We ran r2SCAN+rVV10 on K3AgTe4 (Immm, No. 71) and found that its bandwidth of hyperbolic dispersion is 2.37 eV and its mean imaginary dielectric constant ε₂ due to interband transitions at wavelengths of 800 to 2500 nm is 0.85.